Computed values

Within transition-state theory on rev-vdW-DF2//r²SCAN+rVV10, the reaction Ru(tmm)(CO)3 → Ru(tmm)(CO)2* + CO* (Ru(tmm)(CO)3 = tricarbonyl(trimethylenemethane)ruthenium) at a full inhibitor layer of (dimethylamino)dimethyl(octyl)silane (bound by SiMe2(nOct)(NMe2) → SiC12H28N* + ½ H2; 1.3 per nm²) on clean (111) surface of copper (1.48 nm² cell, gas at 10 Pa) (remark: not checked against measurements; from a constrained structure, not a true saddle; the inhibitors move aside, over an unknown barrier; the top may be a constrained point on the way into the layer; with estimated vibrations) is found to have a Arrhenius activation energy of the reaction from the adsorbed state (250 °C) of 1.16 eV, a log10 of the rate constant of the reaction from the adsorbed state in s⁻¹ (250 °C) of 0.9, a log10 of the reverse rate constant in s⁻¹ (250 °C) of 0.3 and a log10 of the forward rate per site in s⁻¹, ignoring the reverse reaction (250 °C) of -8.6.